We ran r2SCAN+rVV10 on the etch step (*O)3SiF + HF(g) → (*O)2SiF2 + *OH (HF breaking the Si-O back bond; biaxially strained by -2%) on hydroxylated α-cristobalite SiO2(101) (4.9 OH/nm², single silanols) (simulation cell of 1.57 nm²) and found that its length of the newly formed Si–F bond in the product is 1.59 Å and its length of the newly formed O–H bond in the product is 0.97 Å.